compound & case & method & remark & result \\
\hline
a-SiO$_{2}$ with a surface OH coverage of 4.1 per nm² & reaction [C4H10O3P]* + Ru(PhEt)(Et-chd) → [C4H10O3P]Ru(PhEt)* + Et-chd (Ru(PhEt)(Et-chd) = (1-ethyl-1,4-cyclohexadiene)(ethylbenzene)ruthenium) at a full inhibitor layer of butylphosphonic acid (bound by BuPO3H2 + OH* → PC4H10O3* + H2O; 3.4 per nm²), less one molecule per cell,, supercell area 1.45 nm², p$_{gas}$ = 10 Pa & transition-state theory on r²SCAN+rVV10 & not checked against measurements; from a constrained structure, not a true saddle; one patch of a glass that a learned potential made; the constraint may raise the top; the products lie above the transition state; the slab has a lower form; with estimated vibrations & Arrhenius parameter E$_{a}$ for the rate constant from the adsorbed state at 250 °C 2.58 eV; log10 of the pre-exponential factor for the reaction from the adsorbed state in s⁻¹ at 250 °C 13.0; log10 of the forward rate constant from the adsorbed state (s⁻¹) at 250 °C -11.9; log10 of the probability of reaction per gas-surface collision at 250 °C -23.5 \\
amorphous Si3N4 with 4.3 NH2 and 4.3 NH per nm² & reaction N-H* + Ru(tmm)(CO)3 → N-Ru(CO)3(tmm·H)* (Ru(tmm)(CO)3 = tricarbonyl(trimethylenemethane)ruthenium) at a full inhibitor layer of benzenethiol (bound by PhSH + NH2* → C6H5S* + NH3; 3.4 per nm²), less one molecule per cell,, 1.16 nm² cell, gas at 10 Pa & transition-state theory on rev-vdW-DF2//r²SCAN+rVV10 & not checked against measurements; its edge-sharing tetrahedra may be unusually reactive; one patch of a glass that a learned potential made; the slab has a lower form; with estimated vibrations & Arrhenius parameter E$_{a}$ for the rate constant from the adsorbed state at 250 °C 1.45 eV; log10 of the forward rate constant from the adsorbed state (s⁻¹) at 250 °C -0.8; log k$_{b}$ (base 10, backward reaction, s⁻¹) at 250 °C 5.9; log10(r$_{fwd}$ / s⁻¹) per site at 250 °C, reverse reaction neglected -10.8 \\
clean ruthenium (0001) surface & reaction [C4H10O3P]* + HfI4 → I* + [C4H10O3P]HfI3* at a full inhibitor layer of butylphosphonic acid (bound by BuPO3H2 → PC4H10O3* + ½ H2; 5.7 per nm²), less one molecule per cell,, supercell area 1.57 nm², p$_{gas}$ = 10 Pa & transition-state theory on optB88-vdW//r²SCAN+rVV10 & not checked against measurements; from a constrained structure, not a true saddle; includes a rearrangement of the surface; the reference layer relaxed to a lower form; the top may be a constrained point on the way into the layer; with estimated vibrations & Arrhenius parameter E$_{a}$ for the rate constant from the adsorbed state at 250 °C 1.40 eV; log10 of the forward rate constant from the adsorbed state (s⁻¹) at 250 °C -0.1; log10 of the probability of reaction per gas-surface collision at 250 °C -12.6 \\
amorphous HfO2 with 6.7 OH per nm² & reaction O-H* + Hf(OtBu)4 → O-Hf(OtBu)3* + tBuOH (Hf(OtBu)4 = tetrakis(tert-butoxo)hafnium) at a full inhibitor layer of aniline (bound by aniline + OH* → C6H6N* + H2O; 4.2 per nm²), 1.19 nm² cell, gas at 10 Pa & transition-state theory on HSE06-D3(BJ)//r²SCAN+rVV10 & not checked against measurements; a surface atom is drawn up, over an unknown barrier; an unconfirmed saddle; crowded by its periodic images; one patch of a glass that a learned potential made; with estimated vibrations & Arrhenius parameter E$_{a}$ for the rate constant from the adsorbed state at 250 °C 2.56 eV; log10 of the forward rate constant from the adsorbed state (s⁻¹) at 250 °C -15.9 \\
clean TiN (100) facet & reaction Ru(dmbd)(CO)3 → Ru(dmbd)(CO)2* + CO* (Ru(dmbd)(CO)3 = tricarbonyl(2,3-dimethylbutadiene)ruthenium) at a full inhibitor layer of acetylacetone (enol) (bound by Hacac → C5H7O2* + ½ H2; 3.4 per nm²), supercell area 1.78 nm², p$_{gas}$ = 10 Pa & transition-state theory on rev-vdW-DF2//r²SCAN+rVV10 & not checked against measurements; from a constrained structure, not a true saddle; its electronic state is in doubt; with estimated vibrations & Arrhenius parameter E$_{a}$ for the rate constant from the adsorbed state at 250 °C 3.98 eV; log10 of the forward rate constant from the adsorbed state (s⁻¹) at 250 °C -26.6 \\
clean tungsten (110) surface & reaction [C4H10O3P]H* + Mo(NtBu)2(NMe2)2 → [C4H10O3P]Mo(NtBu)2(NMe2)* + HNMe2 (Mo(NtBu)2(NMe2)2 = bis(tert-butylimido)bis(dimethylamido)molybdenum) at a full inhibitor layer of butylphosphonic acid (bound by BuPO3H2 → PC4H10O3* + ½ H2; 5.4 per nm²), less one molecule per cell,, supercell area 1.48 nm², p$_{gas}$ = 10 Pa & transition-state theory on rev-vdW-DF2//r²SCAN+rVV10 & not checked against measurements; from a constrained structure, not a true saddle; other bonds change too; the reference layer relaxed to a lower form; the top may be a constrained point on the way into the layer; with estimated vibrations & Arrhenius parameter E$_{a}$ for the rate constant from the adsorbed state at 250 °C 0.96 eV; log10 of the forward rate constant from the adsorbed state (s⁻¹) at 250 °C 0.0; log10 of the probability of reaction per gas-surface collision at 250 °C -15.0 \\